Simulation summary

[r²SCAN] Fe3Cr3W8N16 (space group P-3m1, no. 164): volume = 10 Å³/atom
[r²SCAN, Reuss's bound at 300 K] ordered Mg0.8Cd0.2S (space group P3m1, no. 156): Reuss bulk modulus at 300 K by r2SCAN = 58.2 GPa
[r²SCAN] Ca6Ti3Ta5N14 (space group P-3m1, no. 164): width of the clear window above the lowest plasmon = 0.00 eV, width of the hyperbolic range of photon energy = 0.00 eV, chroma C* = 16, lightness L* = 52, redness a* = -6, yellowness b* = -15
[r²SCAN] ZnSb3O8 (space group P-421m, no. 113): width of the clear window above the lowest plasmon = 0.16 eV, width of the hyperbolic range of photon energy = 0.38 eV, chroma C* = 12, lightness L* = 32, redness a* = 9, yellowness b* = -8
[r²SCAN] Sr3CaB8O16 (space group Pba2), (010) surface: ionization energy = 6.2 eV
[GGA-PBEsol] BaAg8(100) slab (space group Cmcm, no. 63): surface energy = 0.8 J/m2
[r²SCANh] SnWO4 (space group P213): computed least direct gap = 4.70 eV, computed band gap with spin-orbit coupling = 4.51 eV, density = 6.10 g/cm³, energy above competing phases = 30 meV/atom; vs experimental value: band gap 2.6 eV (β, cubic), optical gap 2.91 eV (β, powder, microcubes)
[r²SCAN] Hf3Be2C4 (space group R-3m): density = 10.38 g/cm³, energy above competing phases = 35 meV/atom, cohesive energy = 7.16 eV/atom, states at Fermi level = 0.10 per eV per atom